Task: estimate the DD-r²SCANH with spin-orbit coupling result for SrAs2O6 [P-31m].
Answer: computed band gap 7.26 eV

Q: What does HSE06 hybrid DFT give for monoclinic Na2PdP2O7 [No. 15]?
A: The computed band gap is 3.71 eV.

When SnTe (NaCl type, Fm-3m) is measured, the band gap is 0.18 eV (at L).
Task: estimate the HSEsol result for zinc blende SnTe (spin-unpolarized).
Answer: computed band gap 0.14 eV

Task: estimate the r²SCAN+rVV10 result for rhombohedral TlLaTe2 [No. 166].
Answer: computed band gap 1.22 eV

Q: What does an optimally tuned hybrid with spin-orbit coupling give for orthorhombic GeAsSe [No. 52]?
A: The computed band gap is 2.46 eV.

Task: estimate the r2SCAN meta-GGA result for cubic ordered Hf0.5Zr0.5W2 [No. 216].
Answer: computed band gap 0.00 eV

Q: What does HSE06 hybrid DFT give for monoclinic AgBiW2O8 [No. 12]?
A: The computed band gap is 3.90 eV.

Task: estimate the HSE06 hybrid DFT result for Mg3ZnS4 [I-42m].
Answer: computed band gap 4.22 eV

Task: estimate the r2SCAN meta-GGA result for trigonal Ba24CrTe15O72 [No. 156].
Answer: computed band gap 1.94 eV

Q: What does HSE06 hybrid DFT give for trigonal Ba3Fe3Ge2NbO14 [No. 150]?
A: The computed band gap is 4.06 eV.

Task: estimate the G0W0 with spin-orbit coupling result for orthorhombic K2NaGaAs2 [No. 72].
Answer: computed band gap 1.99 eV

Task: estimate the HSE06 hybrid DFT result for orthorhombic Cr2SiO4 [No. 70].
Answer: computed band gap 4.10 eV

Q: What does HSE06 hybrid DFT give for rhombohedral TbCu3Te3 [No. 148] (remark: 4f levels left out)?
A: The computed band gap is 1.25 eV.

Task: estimate the HSE06 hybrid DFT result for Ba8Ta7ReO16N8 [P4mm].
Answer: computed band gap 1.15 eV

Task: estimate the r²SCANh result for monoclinic Ag4In4PoO4(SeO4)7 [No. 8].
Answer: computed band gap 1.42 eV

Q: What does HSE06 hybrid DFT give for rhombohedral PbSnTe2 [No. 166]?
A: The computed band gap is 0.66 eV.

Q: What does r²SCAN+rVV10 give for rhombohedral Sb4Te2S [No. 166]?
A: The computed band gap is 0.00 eV.

Q: What does HSE06 hybrid DFT give for tetragonal FeSb2O6 [No. 136]?
A: The computed band gap is 0.46 eV.

Task: estimate the HSE06 hybrid DFT result for PbLa7Y24O48 [R-3].
Answer: computed band gap 1.09 eV

Q: What does HSE06 hybrid DFT give for monoclinic AgRhTe4 [No. 10]?
A: The computed band gap is 0.00 eV.

Q: What does r²SCAN+D4 give for HfOS [P213]?
A: The computed band gap is 3.28 eV.

Task: estimate the r2SCAN meta-GGA result for perovskite-type SmRh3B (remark: 4f levels left out).
Answer: computed band gap 0.00 eV

Q: What does HSE06 hybrid DFT give for rhombohedral NaHf2(AsO4)3 [No. 167]?
A: The computed band gap is 6.23 eV.

Q: What does HSE06 hybrid DFT give for trigonal BaMg2Bi2 [No. 164]?
A: The computed band gap is 1.06 eV.